Calculated properties

PBEsol run on ordered Mg0.5Hg0.5Se(100) surface (No. 33), 3.7 Å thick finished: surface energy = 0.27 J/m²
optB88-vdW run on BaPdInGa(11-20) surface (No. 160), 6.7 Å thick (remark: doubtful: it includes the strain energy of another functional's geometry) finished: surface energy = 0.76 J/m²
r2SCAN+SOC run on YPt2Cu(100) surface (No. 139), 10.2 Å thick finished: surface energy = 1.64 J/m²
PET-OMat-S (machine-learned potential) run on Ni3Cu4(001) surface (No. 12), 5.2 Å thick finished: surface energy = 1.97 J/m²
WC run on ScInAl(11-20) surface (No. 187), 7.0 Å thick (remark: doubtful: it includes the strain energy of another functional's geometry) finished: surface energy = 1.06 J/m²
r2SCAN run on Mg5Zn(11-20) surface (No. 187), 7.8 Å thick finished: surface energy = 0.73 J/m²
LDA run on TiGaAl(001) surface (No. 141), 6.0 Å thick finished: surface energy = 1.85 J/m²
PET-OMAD-S (machine-learned potential) run on BaRh2Ge2(101) surface (No. 139), 3.9 Å thick finished: surface energy = 1.25 J/m²
EAM (force field) run on CoCu6Al (R-3m), (11-20) surface, 10.1 Å film finished: surface energy = 1.52 J/m²
HSE06 run on SrIr2SnSb(100) surface (No. 129), 8.8 Å thick (remark: doubtful: it includes the strain energy of another functional's geometry) finished: surface energy = 0.94 J/m²
PBEsol run on Mn2Zr2CGe2(100) surface (No. 139), 9.5 Å thick finished: surface energy = 2.11 J/m²
r2SCAN+D4 run on AlSiO3(10-10) surface (No. 162), 8.2 Å thick finished: surface energy = 1.70 J/m²
optB88-vdW run on Rb2SiF6(110) surface (No. 225), 8.9 Å thick (remark: doubtful: it includes the strain energy of another functional's geometry) finished: surface energy = 0.37 J/m²
HSE06 run on Pt2Pd7 (P-62m), (10-10) surface, 6.6 Å film (remark: doubtful: it includes the strain energy of another functional's geometry) finished: surface energy = 1.48 J/m²
LDA run on TiZn3(0001) surface (No. 194), 6.4 Å thick (remark: doubtful: it includes the strain energy of another functional's geometry) finished: surface energy = 1.77 J/m²
BEEF-vdW run on YRh2Ga2(100) surface (No. 129), 8.4 Å thick (remark: doubtful: it includes the strain energy of another functional's geometry) finished: surface energy = 1.25 J/m²
r2SCAN+D3(BJ)-ATM+SOC run on LaPdCd(10-10) surface (No. 189), 6.6 Å thick finished: surface energy = 1.29 J/m²
EAM (force field) run on Ti2Al(001) surface (No. 62), 12.6 Å thick finished: surface energy = 1.40 J/m²
r2SCAN+rVV10 run on CuZnAs(110) surface (No. 216), 6.1 Å thick finished: surface energy = 1.06 J/m²
r2SCAN run on TiNi2Sn (Fm-3m), (110) surface, 6.4 Å film finished: surface energy = 1.62 J/m²
vdW-DF3-opt2 run on BaSrZnP2 (Cmc21), (110) surface, 8.2 Å film (remark: doubtful: it includes the strain energy of another functional's geometry) finished: surface energy = 0.93 J/m²
mBEEF run on ScTi2Ru3(101) surface (No. 123), 11.7 Å thick (remark: doubtful: it includes the strain energy of another functional's geometry) finished: surface energy = 2.64 J/m²
r2SCAN run on Zn3S2Te (Imm2), (100) surface, 9.9 Å film finished: surface energy = 0.38 J/m²
HISS run on Au4GaSnSb2(100) surface (No. 139), 14.0 Å thick (remark: doubtful: it includes the strain energy of another functional's geometry) finished: surface energy = 0.41 J/m²